Simulation summary

HSE run on BaSrTl4Se4 (P2/m, monoclinic) finished: computed smallest direct gap = 1.922 eV, hole mass (harmonic mean over directions) = 0.322 m_e
DD-r2SCANH run on C16H11BrO (P21/c, monoclinic), at 1 GPa finished: computed smallest direct gap = 3.628 eV
GGA-PBEsol run on HgGa2SSe3 (P1, triclinic) finished: computed smallest direct gap = 1.060 eV
WC run on bismuth oxide iodide, 2D form, +2.25% biaxial strain in its plane finished: computed smallest direct gap = 1.610 eV
DSH run on Pb2CdZnSe4 (Pm, monoclinic), at 2 GPa finished: computed smallest direct gap = 2.569 eV
DD-r2SCANH run on C14H12O8S4 (P-1, triclinic), at 4.5 GPa finished: computed smallest direct gap = 2.338 eV
HSE run on Cu3AgZn2Si2S8 (C2, monoclinic) finished: computed smallest direct gap = 2.463 eV
HSE run on MgB2GeO6 (R-3, rhombohedral) finished: computed smallest direct gap = 6.833 eV, hole mass (harmonic mean over directions) = 1.398 m_e